HSE gives the SiGe (110)/AlGaAs2 (100) [zincblende (110)] heterojunction (remark: not checked against measurements) a valence-band offset (SiGe minus AlGaAs2) of 0.62 eV and a conduction-band offset (SiGe minus AlGaAs2) of -0.12 eV.